Computed values

r²SCAN with independent particles and HSE06's gap predicts that Li2 O4 W1 in Fd-3m (gap: HSE06, wavelength: 589, thickness: 500) has a high-frequency dielectric constant ε∞ in the independent-particle approximation of 3.70.
r²SCAN+rVV10 with independent particles and HSE06's gap predicts that Al1 Ca1 Ge1 H1 in P3m1 (gap: HSE06, wavelength: 589, thickness: 500) has a high-frequency dielectric constant ε∞ in the independent-particle approximation of 11.75.
r²SCAN with independent particles and HSE06's gap gives Cu3PS4 in Pmn21 (gap: HSE06, wavelength: 589, thickness: 500) a high-frequency dielectric constant ε∞ in the independent-particle approximation of 7.76.
r²SCAN+rVV10 with independent particles and HSE06's gap gives Ag2 B1 K1 S3 in P2/c (gap: HSE06, wavelength: 589, thickness: 500) a high-frequency dielectric constant ε∞ in the independent-particle approximation of 5.35.
r²SCAN+D4 with independent particles and HSE06's gap gives Sb2Te2Se in R3m (gap: HSE06, wavelength: 589, thickness: 500) a high-frequency dielectric constant ε∞ in the independent-particle approximation of 35.49.
r²SCAN+D4 with independent particles and HSE06's gap gives (C4H6O2)(Br2) in P-1 (gap: HSE06, wavelength: 589, thickness: 500) a high-frequency dielectric constant ε∞ in the independent-particle approximation of 3.39.
r²SCAN with independent particles and HSE06's gap predicts that Mg1 O5 V4 in I4/mmm (gap: HSE06, wavelength: 589, thickness: 500) has a high-frequency dielectric constant ε∞ in the independent-particle approximation of 5.05.
r²SCAN with independent particles and HSE06's gap predicts that Hg1 O1 in P4_2/ncm (gap: HSE06, wavelength: 589, thickness: 500) has a high-frequency dielectric constant ε∞ in the independent-particle approximation of 5.05.
r²SCAN+rVV10 with independent particles and HSE06's gap predicts that Au1 Li1 S1 in Cmme (gap: HSE06, wavelength: 589, thickness: 500) has a high-frequency dielectric constant ε∞ in the independent-particle approximation of 6.28.
r²SCAN with independent particles and HSE06's gap predicts that Na3 Sc1 Se5 Zr1 in Cm (gap: HSE06, wavelength: 589, thickness: 500) has a high-frequency dielectric constant ε∞ in the independent-particle approximation of 6.92.
r²SCAN with independent particles and HSE06's gap predicts that Lu2SbSe3I3 in Cm (gap: HSE06, wavelength: 589, thickness: 500) has a high-frequency dielectric constant ε∞ in the independent-particle approximation of 6.88.
r²SCAN with independent particles and HSE06's gap gives Cu1 Ge4 P3 in Pc (gap: HSE06, wavelength: 589, thickness: 500) a high-frequency dielectric constant ε∞ in the independent-particle approximation of 13.98.
r²SCAN+rVV10 with independent particles and G0W0's gap gives Br2 Cd1 Se1 Sn1 in Cmcm (gap: G0W0, wavelength: 589, thickness: 500) a high-frequency dielectric constant ε∞ in the independent-particle approximation of 5.76.
r²SCAN with independent particles and HSE06's gap predicts that Ca2HgTeO6 in P-1 (gap: HSE06, wavelength: 589, thickness: 500) has a high-frequency dielectric constant ε∞ in the independent-particle approximation of 3.94.
r²SCAN+rVV10 with independent particles and HSE06's gap gives F4 Pb1 in I4_1/amd (gap: HSE06, wavelength: 589, thickness: 500) a high-frequency dielectric constant ε∞ in the independent-particle approximation of 3.00.
r²SCAN with independent particles and HSE06's gap gives Br4 Ca1 Eu4 F6 in I4/mmm (gap: HSE06, wavelength: 589, thickness: 500) a high-frequency dielectric constant ε∞ in the independent-particle approximation of 3.21.
r²SCAN with independent particles and HSE06's gap predicts that double perovskite Sr2ZnWO6 in P2_1/c (gap: HSE06, wavelength: 589, thickness: 500) has a high-frequency dielectric constant ε∞ in the independent-particle approximation of 4.33.
r²SCAN with independent particles and r²SCAN's gap predicts that Ag2 Cl6 Pd1 in P-31m (gap: own, wavelength: 1100, thickness: 500) has a high-frequency dielectric constant ε∞ in the independent-particle approximation of 16.80.
r²SCAN with independent particles and HSE06's gap gives Li1 O4 Re1 in P3_121 (gap: HSE06, wavelength: 589, thickness: 500) a high-frequency dielectric constant ε∞ in the independent-particle approximation of 3.10.
r²SCAN+U with independent particles and HSE06's gap gives Ca5Mn4O10 in C2 (gap: HSE06, wavelength: 589, thickness: 500) a high-frequency dielectric constant ε∞ in the independent-particle approximation of 3.87.
r²SCAN+D3 with independent particles and HSE06's gap predicts that Br1 Cl1 N2 Ti2 in Pmmn (gap: HSE06, wavelength: 589, thickness: 500) has a high-frequency dielectric constant ε∞ in the independent-particle approximation of 7.02.
r²SCAN+rVV10 with independent particles and HSE06's gap predicts that Ag1 Li1 Te2 Tl2 in P-4m2 (gap: HSE06, wavelength: 589, thickness: 500) has a high-frequency dielectric constant ε∞ in the independent-particle approximation of 10.97.
PBE with independent particles and HSE06's gap gives Tm2O3 in C2/m (gap: HSE06, wavelength: 589, thickness: 500) a high-frequency dielectric constant ε∞ in the independent-particle approximation of 3.90.
r²SCAN with independent particles and HSE06's gap gives Hf4 La2 O11 in Cm (gap: HSE06, wavelength: 589, thickness: 500) a high-frequency dielectric constant ε∞ in the independent-particle approximation of 4.22.